Calculated properties

We ran BLYP on orthorhombic SnZnZrAg (No. 47) (lattice parameters set to MgZrZnSn values) and found that its average DOS within approximately ±0.2 eV of the Fermi level is 0.380 states/eV per atom and its average vF is 5.947 10⁵ m/s.